Computed values

## Al<sub>2</sub>YN<sub>3</sub> (space group Imm2)
PBEsol results
static permittivity: 12